Task: estimate the r2SCAN+rVV10 result for the etch step *OH + *OH → *O + H2O(g) (H2O forming from OH and a neighbouring OH; once the site has reacted with 2 HCl) on uncovered amorphous HfO2 surface (A = 1.19 nm² per surface cell) (remark: not checked against measurements; one patch of a glass that a learned potential made; other bonds change too; the initial surface may have a lower form).
Answer: reaction energy to separated products at the most favourable site found 1.32 eV

Task: estimate the optB88-vdW//r2SCAN+rVV10 result for the reaction [C2F3O2]* + MoCl5 → Cl* + [C2F3O2]MoCl4 at a full inhibitor layer of CF3COOH (bound by CF3COOH + OH* → C2O2F3* + H2O; 3.4 per nm²), less one molecule per cell, on non-crystalline SiO2 with 4.1 surface OH groups per square nanometer (slab cell with a surface area of 1.45 nm²) (remark: not checked against measurements; one patch of a glass that a learned potential made; the slab has a lower form).
Answer: energy of the transition state with respect to the separated reactants 0.98 eV, activation barrier from the adsorbed state 1.86 eV, ΔE_rxn (separated reactants → adsorbed products) -0.33 eV and reaction energy from the separated reactants to the separated products 0.21 eV

Q: What does DFT-HSE06 give for an O-O dimer formed by self-trapped holes (peroxide, defect charge +2) in a-InGaZnO4 at a reduced mass density of 4.75 g/cm³ (on atoms within a few Å of an O site at the VBM, initially bonded to Ga (1.85 Å), Zn (1.99 Å) and In (2.07 Å)) (remark: a learned potential made the glass; not checked against measurements, and a related check on crystals missed; one site in one model)?
A: The (+2/0) defect level below the bottom of the conduction band is 1.89 eV and the (+2/0) defect level above the top of the valence band is 0.35 eV.

Q: What does r2SCAN with semicore states give for an In atom (bonded to 6 O at 2.14 to 2.26 Å) (the higher in coupling of 2 such) in amorphous In-Ga-Zn oxide (In:Ga:Zn = 2:1:1) (defect-free, quenched sample 3) (remark: such values missed their lab check, which had only other elements; a learned potential made the glass)?
A: The indium-115 quadrupolar coupling C_Q is 188 MHz.

Q: What does r2SCAN + T-matrix give for a substitutional Ca impurity (Ca_C) in diamond (C) (net charge -2 e) (remark: not checked against measurements)?
A: The resonant frequency of phonon–defect scattering is 4.2 THz.

Q: What does PBE0-D3(BJ)//ωB97X-D3(BJ) give for the gas-phase ion-pair formation e⁻ + CoCl2(SMe2) → CoCl(SMe2)⁺ + Cl⁻ + e⁻ (remark: not checked against measurements)?
A: The thermochemical threshold at 0 K is 7.31 eV.

Q: What does HSE06-D3(BJ)//r2SCAN+rVV10 with a ωB97M-V cluster correction give for the reaction Si-H* + SiH3(NiPr2) → Si-SiH3* + HNiPr2 (ligand exchange on a hydrogen-ended surface) on Si(111) with all top-layer Si atoms singly H-terminated (lateral cell size 1.15 nm²) (remark: not checked against measurements; a lower path may exist)?
A: The activation energy from the adsorbed state is 1.19 eV, the barrier height measured from the separated reactants is 0.68 eV, the transition-state energy relative to the adsorbed products is 1.02 eV and the effective activation barrier E_eff (maximum height of any state above any preceding state, desorption included) is 1.19 eV.

Task: estimate the rev-vdW-DF2 result for the reaction MoO(PhMe)* → Mo(PhMe)* + O* on Mo(110) (remark: this method puts whole depositions too far uphill).
Answer: energy change of the surface reaction, each species adsorbed on its own -0.13 eV

Task: estimate the DFT-r2SCAN result for Ti at the Cu(111)/Ru(0001) coincidence interface (on the Cu site 3.2 Å from the interface, 1 solute atom per 0.72 nm², 13:12 surface cell match, 16.1° rotation, Ru strained by -2.7% and -2.7%) (remark: not checked against measurements; an idealized interface, with no sites tried inside the Ru).
Answer: segregation energy from substitutional solution in bulk copper (negative when the solute is bound) -0.21 eV

Task: estimate the CCSD(T)//PBE0-D3(BJ) result for the gas-phase reaction SnH3Et → SnH2 + C2H6 (remark: not checked against measurements).
Answer: ΔH(298 K) of reaction 49.3 kJ/mol

Q: What does DFT-r2SCAN give for As substituting for Si at the coincidence interface of tetragonal MoSi2(110) with Si-terminated 3C-SiC(111) (Γ = 1/0.71 atoms/nm², 4:9 interface supercell, twisted by 0.1°, SiC lattice strained -2% and -2.3%) (remark: not checked against measurements; an idealized interface, with no sites tried inside the SiC; includes a transfer of charge that parted faces wouldn't have)?
A: The energy change on moving a substitutional solute atom from bulk MoSi2 to the SiC fracture surface is -2.23 eV.

Q: What does DFT-r2SCAN give for a Ga atom (neighbours O at 1.87, 1.90, 1.99 and 2.01 Å; nearest metal Ga at 2.75 Å; 2.1 Å from the defect) with the most spin in its sphere at interstitial H (charge 0; as a hydroxyl; nearest metals Ga at 2.1 Å, Ga at 2.5 Å, Ga at 2.6 Å, Ga at 3.0 Å and Ga at 3.0 Å) in a-Ga2O3 (remark: not checked against measurements; a learned potential made the glass; it may ionize in a larger cell; this method's Ga and In couplings were 30 to 70% too small in two measured radicals; the isotropic part lacks core polarization; this form is never the stable one in HSE06)?
A: The Ga-69 isotropic HFCC is 2474 MHz, the ⁶⁹Ga hyperfine tensor eigenvalue closest to zero is 2410 MHz, the ⁶⁹Ga hyperfine tensor eigenvalue of second-largest magnitude is 2412 MHz and the principal value of A(⁶⁹Ga) with the largest magnitude is 2600 MHz.

Q: What does optB88-vdW//rev-vdW-DF2 give for WOCl3* → WCl3* + O* on W(110) (remark: the same calculation in rev-vdW-DF2 missed its lab check; the saddle has no imaginary mode on a rigid slab; further bonds break past the saddle)?
A: The reaction barrier measured from the adsorbed reactant is 0.64 eV.

Task: estimate the ωB97M-V/SMD//B3LYP-D4 result for the third intermediate in the aqueous cleavage of the Si-N bond of Si(NHSiH3)2F-NHSiH3 (a cluster model of silicon nitride) by water (helped by H2SO4) (3 further explicit waters, etchant at 1 mol/L, its parts already together, associative path; at this point: adduct).
Answer: bond order (Wiberg) of the Si–N linkage to the departing fragment 0.46, IAO net charge q(Si) of the central atom 1.77 e and IAO partial charge of the leaving nitrogen atom -0.91 e

Q: What does ωB97M-V/SMD//B3LYP-D4 give for the cleavage of the Si–N bond of the silicon nitride cluster model Si(NHSiH3)2(OH)-NHSiH3 by NH3 in aqueous solution (3 additional explicit water molecules, 1 M etchant, associative mechanism) (remark: this method missed its lab check; ωB97M-V's Si-N barriers are far below those from measured etch rates)?
A: The gas-phase electronic component of the free-energy barrier at 25 °C is 66.8 kJ/mol, the continuum solvation term of the activation Gibbs energy ΔG‡ at 25 °C is -45.8 kJ/mol, the ZPE contribution to ΔG‡ at 25 °C is 13.5 kJ/mol, the thermal contribution to the activation enthalpy (excluding zero-point energy) at 25 °C is -1.2 kJ/mol and the entropic component of the activation free energy (−TΔS, 25 °C) is 56.1 kJ/mol.

Task: estimate the r2SCAN+rVV10 result for AlN(0001), with NH2 on three in four of the top Al atoms and NH3 on the rest, after replacing 9.0 NH2 per nm² by Cl (1.00 nm² cell) (remark: from a provisional projection; the polar slab has an unscreened field).
Answer: initial-state average ICOHP of the back bonds to N left unbroken, for surface Al that gains 1 added Cl neighbors -5.66 eV and mean ICOHP per intact Al–N back bond in the modified surface, surface Al carrying 1 added Cl -5.46 eV

Task: estimate the DFT-PBEsol result for a single Ru adatom on Cu(111) with Si in a quarter of its top layer (remark: not checked against measurements; functionals disagree on its spin; the added element's arrangement is assumed).
Answer: adatom migration barrier for hopping in the most favorable direction 1.436 eV and activation barrier for atomic exchange between the adatom and the surface layer 1.068 eV

Q: What does r2SCAN+rVV10 give for w-AlN:Lu with Lu at 16.7% of cation sites ((0001) epitaxial film, +1% biaxial strain, alloy modeled by one Al40Lu8N48 SQS) (remark: not checked against measurements)?
A: The a-axis lattice constant is 3.239 angstrom and the cell length c is 5.004 angstrom.

Q: What does RPBE//rev-vdW-DF2 give for the reaction (Cp)* + O* → cyclo[CCHCHCHCH]* + OH* on Rh(211)?
A: The activation barrier from reactants adsorbed at infinite separation is 1.58 eV.

Task: estimate the ωB97X-D3(BJ) result for gaseous WH3⁺ (quintet, rearranged, cation of: tungsten trihydride) (remark: a ground state's spin is unsure).
Answer: q_Hirshfeld(W) 0.82 e, lowest Hirshfeld partial charge on any H atom -0.04 e, maximum Hirshfeld partial charge among the H atoms 0.12 e, Hirshfeld spin on W 3.84, lowest Hirshfeld spin population on a single H atom 0.03 and highest H Hirshfeld spin population 0.07

Task: estimate the optB88-vdW//rev-vdW-DF2 result for breakdown of CH2CH already adsorbed on iridium (111) into CH2* and CH* (remark: not checked against measurements).
Answer: energy change of the surface reaction, each species adsorbed on its own -0.18 eV

Q: What does DFT (LDA) give for the 8-formula-unit SrTiO3 perovskite supercell with 4 Ca substituted for Sr (one quasi-random cell, (001) film clamped to the lattice of SrRuO3, space group Pm, pseudocubic axes a ≤ b) (remark: not checked against measurements; the perovskite cell's tilts and polarity may come from its cation order; for one orientation of the dopants; the cell is polar, so this may be a frozen ferroelectric's response; omits the quantum motion that keeps real SrTiO3 non-polar; includes local shifts around the defects)?
A: The polarization P from ionic displacements and formal charges is 29.8 μC/cm².

Task: estimate the DFT-HSE06 result for an adatom of In on free-standing monolayer 2H-MoS2 (remark: such sites, shapes and spins missed their lab check).
Answer: net spin polarization N_↑ − N_↓ in the +1 charge state 0.0 μ_B, nearest-neighbor distance of the In atom (to S) in the +1 charge state 3.01 angstrom, Δz of In above the outermost atomic plane (q = +1) 2.38 angstrom, net Bader charge of In in the +1 charge state 0.81 e, net spin polarization N_↑ − N_↓ in the 0 charge state 1 μ_B and nearest-neighbor distance of the In atom (to S) in the 0 charge state 2.92 angstrom

Task: estimate the detailed balance with unit sticking on optB88-vdW//rev-vdW-DF2 result for SiCl(CH3)3 adsorbed on Ru(0001) (remark: the same calculation in rev-vdW-DF2 missed its lab check on binding energies).
Answer: log10 k_des (s⁻¹) at 200 °C 8.1, log10 k_des (s⁻¹) at 300 °C 9.4 and log10 k_des (s⁻¹) at 400 °C 10.3

Q: What does a collision-limit estimate on ωB97M(2)//PBE0-D3(BJ) with Lindemann falloff give for the gas-phase reaction TiCl4 → TiCl3 + Cl (remark: not checked against measurements)?
A: The log10 of an upper bound on the rate constant in s⁻¹ at 300 °C, in 100 Pa of N2 is -17.9.

Task: estimate the r2SCAN+rVV10 result for an O atom (bonded to Mo, and to 3 Co of the surface) of intact adsorbed MoO2Cl2 on pristine cobalt (0001) substrate (adsorbate coverage of 1.19 per nm²) (remark: partly dissociated, with a bond stretched by over 18%; at best metastable, as a reacted form is lower).
Answer: bond length d(O-Mo) 1.91 angstrom, shortest O–Co bond length to the surface 1.97 angstrom, longest O–Co bond length to the surface 2.10 angstrom and vertical position with respect to the top non-H surface atom prior to adsorption 1.5 angstrom

Q: What does HSE06 on r2SCAN geometries give for an In atom (bonded to 5 O; 2.56 Å from the defect) at interstitial H (charge +1; as a hydroxyl; nearest metals Zn at 2.3 Å, Ga at 2.5 Å, Zn at 2.5 Å, In at 2.6 Å and Zn at 2.9 Å) in amorphous indium gallium zinc oxide with an atomic ratio of In:Ga:Zn = 1:1:4 (remark: such values missed their lab check, which had only other elements; a learned potential made the glass; includes a lasting rearrangement of the glass)?
A: The indium-115 quadrupolar coupling C_Q is 97 MHz.

Task: estimate the DFT-r2SCAN result for C on O's site next to Cl on O's site in monoclinic ZrO2 (space group P21/c) (charge -1, on the O site with 4 Zr at 2.15 to 2.27 Å and the O site with 3 Zr at 2.05 to 2.16 Å).
Answer: Bader charge on a single O atom at 3.1 Å from the defect centre, the lower of 2 distinct values there -1.36 e, Bader charge on a single O atom at 3.1 Å from the defect centre, the higher of 2 distinct values there -1.30 e, q_Bader(O) for one atom 3.2 Å from the defect center -1.31 e, q_Bader(O) for one atom 3.3 Å from the defect center -1.35 e, q_Bader(Zr) for one atom 3.4 Å from the defect center 2.57 e and q_Bader(O) for one atom 3.9 Å from the defect center -1.34 e

Q: What does DFT-r2SCAN give for an In atom (bonded to 6 O; 3.50 Å from the defect) at interstitial H (charge -1; as a hydroxyl; nearest metals Ga at 2.3 Å, Zn at 2.5 Å, Zn at 2.5 Å, Zn at 2.5 Å and Ga at 2.6 Å) in amorphous indium gallium zinc oxide with an atomic ratio of In:Ga:Zn = 4:2:3 (remark: not checked against measurements; a learned potential made the glass; it may ionize in a larger cell; metals trap two of the electrons, and in HSE06 such forms are almost never as stable as charge +1; without the cell's charged background, about 0.2 eV higher per unit of positive charge; with the core hole its sign may differ)?
A: The initial-state In 1s core-level binding energy shift relative to the In average in the defect-free film is 0.10 eV and the initial-state chemical shift of the In 1s XPS binding energy from the same atom's defect-free value is 0.09 eV.

Q: What does PBE0-D3(BJ)//ωB97X-D3(BJ) give for gaseous TiF4(NH3) (name: amminetetrafluorotitanium) (remark: not checked against measurements)?
A: The vertical ionization energy is 12.42 eV, the adiabatic ionisation energy (cation relaxes to weakly associated fragments) is 10.20 eV, the electron affinity (vertical) is 0.31 eV, the adiabatic electron affinity (EA_a) is 1.02 eV and the vertical photodetachment energy of the anion is 1.93 eV.

Task: estimate the DFT (LDA) result for wurtzite GaN with Si on 12.5% of the cation sites and compensating vacancies on 4.17% of the cation sites (stress-free, one quasi-random Ga40Si6N48 cell, uniform polarization reversal through the layered hexagonal structure) (remark: the same calculation in r2SCAN+rVV10 missed its lab check; real films switch at far lower fields).
Answer: Ec (intrinsic, max. path slope, forward) 39.7 MV/cm and intrinsic switching field from the maximum slope of the energy path, backward 38.2 MV/cm

Q: What does r2SCAN-D4//PBE0-D3(BJ) give for the gas-phase reaction Hf(nPr)Cl3 → HfCl3 + nPr (remark: not checked against measurements)?
A: The bond strength as the dissociation enthalpy at T = 298 K is 286.0 kJ/mol.